DFT results

Pb4CdS3Se2 [R3m], +1.5% biaxial strain in the (11-20) plane, other dimensions held
functional: PBEsol
strain energy per atom: 4.394 meV/atom
mean in-plane normal stress in the tension-positive convention: 1.872 GPa